Within rVV10, a Se dopant on an O site (next to 1 Mg and 3 Sn) in ordered Mg1.5Zn0.5SnO3 (Pm, #6) (1 of 24 replaced) is found to have an energy of substitution of 3.74 eV.